DFT results

## the reaction Ir(acac)(CO)2* + O* → Ir(acac)(CO)* + CO2* on Ir(111), acac: acetylacetonate
harmonic transition-state theory on r2SCAN+rVV10//rev-vdW-DF2 results
remark: the same calculation in rev-vdW-DF2 missed its lab check on barriers; the saddle is only one stage's, and another may be higher; DFT didn't follow the whole path
log10 of the forward rate constant in s⁻¹ (200 °C, per site at unit coverages): -4.7
log10 of the forward rate constant in s⁻¹ (300 °C, per site at unit coverages): -1.8
log10 of the forward rate constant in s⁻¹ (400 °C, per site at unit coverages): 0.2
log10 of the backward rate constant in s⁻¹ (300 °C, per site at unit coverages): 3.9

## loss of one H atom from adsorbed BHCl2 to the Mo(321) surface, leaving BCl2* and H*
harmonic transition-state theory on r2SCAN+rVV10//rev-vdW-DF2 results
remark: the same calculation in rev-vdW-DF2 missed its lab check on barriers; a reactant or product has no intact minimum
log10 of the forward rate constant in s⁻¹ (200 °C): 8.3
log10 of the forward rate constant in s⁻¹ (300 °C): 9.2
log10 of the forward rate constant in s⁻¹ (400 °C): 9.9
log10 of the reaction probability per collision from the gas (300 °C): 0.0

## Mo(NH2)F5(ad) → Mo(HF)(NH)F4(ad) step on the Mo/N termination of β-Mo2N(001)
harmonic transition-state theory on RPBE//rev-vdW-DF2 results
remark: only an estimate, as no saddle converged; further bonds break past the saddle
log10 of the forward rate constant in s⁻¹ (200 °C): 1.9
log10 of the forward rate constant in s⁻¹ (300 °C): 4.0
log10 of the forward rate constant in s⁻¹ (400 °C): 5.5

## reaction RuO(dmpd)* → Ru(dmpd)* + O* on Ru(10-15), dmpd: 2,4-dimethylpentadienyl
harmonic transition-state theory on RPBE//rev-vdW-DF2 results
remark: the barrier may be too low, as DFT didn't follow the whole path
log10 of the forward rate constant in s⁻¹ (200 °C): 8.2
log10 of the forward rate constant in s⁻¹ (300 °C): 9.0
log10 of the forward rate constant in s⁻¹ (400 °C): 9.5
log10 of the backward rate constant in s⁻¹ (300 °C, per site at unit coverages): 3.1

## reaction Ir(Cp)* → Ir* + (Cp)* on Si-terminated IrSi(011) (axes b < a < c)
harmonic transition-state theory on r2SCAN+rVV10//rev-vdW-DF2 results
remark: the same calculation in rev-vdW-DF2 missed its lab check on barriers; a much lower path may exist; DFT didn't follow the whole path
log10 of the forward rate constant in s⁻¹ (200 °C): -10.8
log10 of the forward rate constant in s⁻¹ (300 °C): -6.8
log10 of the forward rate constant in s⁻¹ (400 °C): -4.1
log10 of the backward rate constant in s⁻¹ (300 °C, per site at unit coverages): 8.2

## reaction Rh(EtCp)(chd)* + O* → Rh(cyclo[CH2CHCHCHCHCH])(EtCp)* + OH* on Rh(211), chd: 1,3-cyclohexadiene
harmonic transition-state theory on rev-vdW-DF2 results
remark: this method missed its lab check on barriers; the barrier may be too low, as DFT didn't follow the whole path; a much lower path may exist
log10 of the forward rate constant in s⁻¹ (200 °C, per site at unit coverages): -5.8
log10 of the forward rate constant in s⁻¹ (300 °C, per site at unit coverages): -2.5
log10 of the forward rate constant in s⁻¹ (400 °C, per site at unit coverages): -0.2

## the reaction CH3N(CH3)CH2C(CH3)O* + O* → CH3N(CH3)CH2C(CH2)O* + OH* on Cu(111)
harmonic transition-state theory on optB88-vdW//rev-vdW-DF2 results
remark: the same calculation in rev-vdW-DF2 missed its lab check on barriers; a lower minimum lies just before the saddle
log10 of the forward rate constant in s⁻¹ (200 °C, per site at unit coverages): 10.9
log10 of the forward rate constant in s⁻¹ (300 °C, per site at unit coverages): 11.0
log10 of the forward rate constant in s⁻¹ (400 °C, per site at unit coverages): 11.1

## *Al(CH3)2ClF → *Al(CH3)2F + *Cl on the Al/Rh-terminated RhAl(110) facet
harmonic transition-state theory on r2SCAN+rVV10//rev-vdW-DF2 results
remark: the same calculation in rev-vdW-DF2 missed its lab check on barriers
log10 of the forward rate constant in s⁻¹ (200 °C): 8.1
log10 of the forward rate constant in s⁻¹ (300 °C): 8.9
log10 of the forward rate constant in s⁻¹ (400 °C): 9.5
log10 of the backward rate constant in s⁻¹ (300 °C, per site at unit coverages): 5.8

## *SiClF → *SiF + *Cl on the Ni/Si-terminated NiSi(111) facet
harmonic transition-state theory on rev-vdW-DF2 results
remark: this method missed its lab check on barriers; no saddle, as the path falls straight to the products
log10 of the forward rate constant in s⁻¹ (200 °C): 9.9
log10 of the forward rate constant in s⁻¹ (300 °C): 10.3
log10 of the forward rate constant in s⁻¹ (400 °C): 10.6
log10 of the backward rate constant in s⁻¹ (300 °C, per site at unit coverages): 4.0

## decomposition of surface-bound W(CH2) to W* and CH2* on Si-terminated tetragonal WSi2 (112)
harmonic transition-state theory on r2SCAN+rVV10//rev-vdW-DF2 results
remark: the same calculation in rev-vdW-DF2 missed its lab check on barriers
log10 of the forward rate constant in s⁻¹ (200 °C): -2.8
log10 of the forward rate constant in s⁻¹ (300 °C): -0.1
log10 of the forward rate constant in s⁻¹ (400 °C): 1.9

## the reaction SiH4* + Cl* → SiH3* + HCl* on Co/Si-terminated CoSi(100) precovered with 8.5 Cl per nm², 1.17 nm² cell
harmonic transition-state theory on rev-vdW-DF2 results
remark: this method missed its lab check on clean surfaces' barriers; the surface itself rearranges; the layer rearranges into a higher form than its reference, and a lower one may exist; the barrier may be too high, as the path starts above the reactants' lowest state
log10 of the forward rate constant in s⁻¹ (200 °C, per site at unit coverages): -9.9
log10 of the forward rate constant in s⁻¹ (300 °C, per site at unit coverages): -6.4
log10 of the forward rate constant in s⁻¹ (400 °C, per site at unit coverages): -3.9

## loss of one H atom from adsorbed N(CH3)3 to the Co(0001) surface, leaving CH3N(CH2)CH3* and H*
harmonic transition-state theory on r2SCAN+rVV10//rev-vdW-DF2 results
remark: the same calculation in rev-vdW-DF2 missed its lab check on barriers
log10 of the forward rate constant in s⁻¹ (200 °C): 3.9
log10 of the forward rate constant in s⁻¹ (300 °C): 5.4
log10 of the forward rate constant in s⁻¹ (400 °C): 6.5
log10 of the backward rate constant in s⁻¹ (300 °C, per site at unit coverages): 3.2
log10 of the reaction probability per collision from the gas (300 °C): -1.4

## the reaction C6H6* → CHCHCHCHCHCH* on Al-terminated γ-TiAl(110)
harmonic transition-state theory on RPBE//rev-vdW-DF2 results
remark: the reactant is unbound in this method, so this means little
log10 of the forward rate constant in s⁻¹ (200 °C): -10.8
log10 of the forward rate constant in s⁻¹ (300 °C): -7.1
log10 of the forward rate constant in s⁻¹ (400 °C): -4.4

## the reaction SiH2OC(CH3)(CHC(CH3)(O))* → acac* + SiH2* on Si-terminated MnP-type RhSi(011) (axes b < a < c), acac: acetylacetonate
harmonic transition-state theory on rev-vdW-DF2 results
remark: this method missed its lab check on barriers
log10 of the forward rate constant in s⁻¹ (200 °C): 2.6
log10 of the forward rate constant in s⁻¹ (300 °C): 4.8
log10 of the forward rate constant in s⁻¹ (400 °C): 6.4
log10 of the backward rate constant in s⁻¹ (300 °C, per site at unit coverages): 10.8

## the reaction acac* + H2O* → Hacac* + OH* on Pt(111), Hacac: acetylacetone (enol), acac: acetylacetonate
harmonic transition-state theory on optB88-vdW//rev-vdW-DF2 results
remark: the same calculation in rev-vdW-DF2 missed its lab check on barriers
log10 of the forward rate constant in s⁻¹ (200 °C, per site at unit coverages): 7.6
log10 of the forward rate constant in s⁻¹ (300 °C, per site at unit coverages): 8.2
log10 of the forward rate constant in s⁻¹ (400 °C, per site at unit coverages): 8.6

## CH2NH2* dissociation to CH2* and NH2* on the Si termination of ZrSi2(021) (c < a < b setting)
harmonic transition-state theory on RPBE//rev-vdW-DF2 results
log10 of the forward rate constant in s⁻¹ (200 °C): -3.7
log10 of the forward rate constant in s⁻¹ (300 °C): -0.7
log10 of the forward rate constant in s⁻¹ (400 °C): 1.4
log10 of the backward rate constant in s⁻¹ (300 °C, per site at unit coverages): -8.7

## SiF3I* → SiF2I* + F* on the Si-terminated Mo3Si(110) surface
harmonic transition-state theory on RPBE//rev-vdW-DF2 results
remark: DFT didn't follow the whole path; the reactant is unbound in this method, so this means little
log10 of the forward rate constant in s⁻¹ (200 °C): 1.9
log10 of the forward rate constant in s⁻¹ (300 °C): 3.7
log10 of the forward rate constant in s⁻¹ (400 °C): 4.9

## dissociation of adsorbed AlCl into adsorbed Al and adsorbed Cl on Al/Ir-terminated IrAl(110)
harmonic transition-state theory on rev-vdW-DF2 results
remark: this method missed its lab check on barriers
log10 of the forward rate constant in s⁻¹ (200 °C): 0.3
log10 of the forward rate constant in s⁻¹ (300 °C): 2.4
log10 of the forward rate constant in s⁻¹ (400 °C): 3.9
log10 of the backward rate constant in s⁻¹ (300 °C, per site at unit coverages): 11.5
log10 of the reaction probability per collision from the gas (300 °C): 0.0

## reaction Al(CH3)3* → Al(CH3)2* + CH3* on Al/Ni-terminated NiAl(110) precovered with 4.3 CO per nm², 0.94 nm² cell
harmonic transition-state theory on rev-vdW-DF2 results
remark: this method missed its lab check on clean surfaces' barriers; may be too fast, as any rise to the separated fragments isn't counted
log10 of the forward rate constant in s⁻¹ (200 °C): 11.2
log10 of the forward rate constant in s⁻¹ (300 °C): 11.5
log10 of the forward rate constant in s⁻¹ (400 °C): 11.7
log10 of the reaction probability per collision from the gas (300 °C, if the layer doesn't block it): -0.1

## loss of one Br atom from adsorbed AlHBr to the W(110) surface, leaving AlH* and Br*
harmonic transition-state theory on r2SCAN+rVV10//rev-vdW-DF2 results
remark: the same calculation in rev-vdW-DF2 missed its lab check on barriers
log10 of the forward rate constant in s⁻¹ (200 °C): 8.7
log10 of the forward rate constant in s⁻¹ (300 °C): 9.3
log10 of the forward rate constant in s⁻¹ (400 °C): 9.7
log10 of the backward rate constant in s⁻¹ (300 °C, per site at unit coverages): 7.8

## Langmuir–Hinshelwood step AlCl(a) + H(a) → Al(a) + HCl(a) on the Al-terminated (100) face of RuAl
harmonic transition-state theory on r2SCAN+rVV10//rev-vdW-DF2 results
remark: the same calculation in rev-vdW-DF2 missed its lab check on barriers; the path may rise further; only an estimate, as no saddle converged
log10 of the forward rate constant in s⁻¹ (200 °C, per site at unit coverages): -3.8
log10 of the forward rate constant in s⁻¹ (300 °C, per site at unit coverages): -0.6
log10 of the forward rate constant in s⁻¹ (400 °C, per site at unit coverages): 1.6

## the reaction Nb(CH3O)2* + H* → Nb(CH3O)* + CH3OH* on Si-terminated NbSi2(10-12)
harmonic transition-state theory on optB88-vdW//rev-vdW-DF2 results
remark: the same calculation in rev-vdW-DF2 missed its lab check on barriers; a lower path, on which other bonds change too, may exist; only an estimate, as no saddle converged
log10 of the forward rate constant in s⁻¹ (200 °C, per site at unit coverages): -8.8
log10 of the forward rate constant in s⁻¹ (300 °C, per site at unit coverages): -5.0
log10 of the forward rate constant in s⁻¹ (400 °C, per site at unit coverages): -2.3
log10 of the backward rate constant in s⁻¹ (300 °C, per site at unit coverages): 4.2

## the reaction Al(N(CH3)2)2(iPr-amd)* → Al(N(CH3)2)(iPr-amd)* + N(CH3)2* on Al/Co-terminated CoAl(110), iPr-amd: N,N'-diisopropylacetamidinate
harmonic transition-state theory on optB88-vdW//rev-vdW-DF2 results
remark: the same calculation in rev-vdW-DF2 missed its lab check on barriers
log10 of the forward rate constant in s⁻¹ (200 °C): 7.5
log10 of the forward rate constant in s⁻¹ (300 °C): 8.5
log10 of the forward rate constant in s⁻¹ (400 °C): 9.2
log10 of the backward rate constant in s⁻¹ (300 °C, per site at unit coverages): 1.0
log10 of the reaction probability per collision from the gas (300 °C): 0.0

## reaction NiCp(NO)* → Ni(NO)* + (Cp)* on Ni-terminated δ-Ni2Si(100) (axes b < a < c)
harmonic transition-state theory on optB88-vdW//rev-vdW-DF2 results
remark: the same calculation in rev-vdW-DF2 missed its lab check on barriers
log10 of the forward rate constant in s⁻¹ (200 °C): 2.0
log10 of the forward rate constant in s⁻¹ (300 °C): 3.9
log10 of the forward rate constant in s⁻¹ (400 °C): 5.3
log10 of the backward rate constant in s⁻¹ (300 °C, per site at unit coverages): 4.4
log10 of the reaction probability per collision from the gas (300 °C): 0.0

## elementary step *Pt(CH3)2(CO)2 + *H → *Pt(CH3)(CO)2 + *CH4 on the Si-terminated (011) surface of PtSi (b < a < c setting)
harmonic transition-state theory on rev-vdW-DF2 results
remark: this method missed its lab check on barriers
log10 of the forward rate constant in s⁻¹ (200 °C, per site at unit coverages): 1.9
log10 of the forward rate constant in s⁻¹ (300 °C, per site at unit coverages): 3.9
log10 of the forward rate constant in s⁻¹ (400 °C, per site at unit coverages): 5.3
log10 of the backward rate constant in s⁻¹ (300 °C, per site at unit coverages): -1.6

## decomposition of adsorbed CH3O to adsorbed CH3 and adsorbed O on the nitrogen-terminated (10-11) face of ε-TaN
harmonic transition-state theory on optB88-vdW//rev-vdW-DF2 results
remark: the same calculation in rev-vdW-DF2 missed its lab check on barriers
log10 of the forward rate constant in s⁻¹ (200 °C): 0.7
log10 of the forward rate constant in s⁻¹ (300 °C): 2.8
log10 of the forward rate constant in s⁻¹ (400 °C): 4.3
log10 of the backward rate constant in s⁻¹ (300 °C, per site at unit coverages): -11.5

## Al(CH3)* dissociation into Al* and CH3* on Ni(111)
harmonic transition-state theory on r2SCAN+rVV10//rev-vdW-DF2 results
remark: the same calculation in rev-vdW-DF2 missed its lab check on barriers
log10 of the forward rate constant in s⁻¹ (200 °C): -1.9
log10 of the forward rate constant in s⁻¹ (300 °C): 0.5
log10 of the forward rate constant in s⁻¹ (400 °C): 2.2
log10 of the backward rate constant in s⁻¹ (300 °C, per site at unit coverages): 6.7

## SiI3_ad → SiI2_ad + I_ad on the (010) facet of ScSi terminated by both Sc and Si (axis lengths c < a < b)
harmonic transition-state theory on RPBE//rev-vdW-DF2 results
remark: the program warned about an electronic state; the saddle is mainly another motion than the bond's breaking; a reactant or product has no intact minimum; further bonds break past the saddle
log10 of the forward rate constant in s⁻¹ (200 °C): 9.4
log10 of the forward rate constant in s⁻¹ (300 °C): 9.9
log10 of the forward rate constant in s⁻¹ (400 °C): 10.3

## the reaction CH3C(CH2)NH2* → CH2C(CH2)NH2* + H* on Si-terminated NiSi2(111)
harmonic transition-state theory on r2SCAN+rVV10//rev-vdW-DF2 results
remark: the same calculation in rev-vdW-DF2 missed its lab check on barriers
log10 of the forward rate constant in s⁻¹ (200 °C): 7.6
log10 of the forward rate constant in s⁻¹ (300 °C): 8.4
log10 of the forward rate constant in s⁻¹ (400 °C): 9.0
log10 of the backward rate constant in s⁻¹ (300 °C, per site at unit coverages): 5.4
log10 of the reaction probability per collision from the gas (300 °C): 0.0

## reaction TaCl5* + H* → TaCl4* + HCl* on Si-terminated TaSi2(10-12)
harmonic transition-state theory on r2SCAN+rVV10//rev-vdW-DF2 results
remark: the same calculation in rev-vdW-DF2 missed its lab check on barriers
log10 of the forward rate constant in s⁻¹ (200 °C, per site at unit coverages): -4.6
log10 of the forward rate constant in s⁻¹ (300 °C, per site at unit coverages): -1.4
log10 of the forward rate constant in s⁻¹ (400 °C, per site at unit coverages): 0.9
log10 of the backward rate constant in s⁻¹ (300 °C, per site at unit coverages): 6.4